Calculated properties

We ran DFT-r2SCAN on InGa<sub>5</sub>P<sub>2</sub>Sb<sub>4</sub> [P3m1, no. 156] and found that its volume is 26.9 Å³ per atom.

We ran DFT-r2SCAN on Zr<sub>3</sub>TiO<sub>8</sub> [Cmmm, no. 65] and found that its volume is 12.3 Å³ per atom.

When Hf<sub>3</sub>Sn [Pm-3n, no. 223] is calculated with DFT (LDA), the electronic DOS in a window of about ±0.2 eV centered on the Fermi energy is 1.177 states/eV per atom.

We ran DFT-PBEsol on MnFe<sub>3</sub>Pd<sub>3</sub>Ni [Pmm2, no. 25] (4 GPa) and found that its theoretical E<sub>g</sub> is 0.00 eV.

We ran HSEsol on MnHg<sub>3</sub>Se<sub>4</sub> [P-43m, no. 215] (+1% (111) biaxial strain) and found that its net magnetization is 0.62 Bohr magnetons per atom.

When HfTaSi<sub>2</sub>C<sub>4</sub> [P3m1, no. 156] is calculated with LDA (VWN), the electronic DOS in a window of about ±0.2 eV centered on the Fermi energy is 0.368 states/eV per atom.

We ran r2SCAN+SOC on B2 CoGa and found that its electronic DOS in a window of about ±0.2 eV centered on the Fermi energy is 0.617 states/eV per atom and its average v<sub>F</sub> is 2.647 10⁵ m/s.

When PbZn<sub>2</sub>O<sub>3</sub> [Immm, no. 71] (10 GPa) is calculated with DD-RSH-CAM+SOC, the theoretical E<sub>g</sub> is 2.95 eV.

When UCu<sub>2</sub>P<sub>2</sub> [P-3m1, no. 164] (+1.5% (10-10) biaxial strain) is calculated with DFT-PBEsol, the c-axis lattice parameter is 6.406 angstrom, the D<sub>calc</sub> is 8.624 g/cm3, the mean nearest-neighbour (NN) spacing is 2.409 angstrom, the minimum distance from Cu to its nearest neighbors is 2.321 angstrom, the distance from Cu to its farthest first-shell neighbor is 2.387 angstrom and the out-of-plane strain normal to (10-10) is -1.192 %.

We ran DFT-HSE06 on MgGaBSe<sub>2</sub>STe [P1, no. 1] (remark: doubtful) and found that its harmonic mean of the directional hole effective masses is 1.076 m_0.

When SnPtS<sub>4</sub> [P-3m1, no. 164] is calculated with rev-vdW-DF2 (remark: doubtful: the gap is so narrow that the bands may be inverted), the average electron effective mass is 0.55 m_0.

When Bi<sub>2</sub>InS<sub>4</sub>I [C2/m, no. 12] (+3% (001) biaxial strain) is calculated with rSCAN, the theoretical smallest valence-to-conduction band gap at the same k-point is 1.588 eV.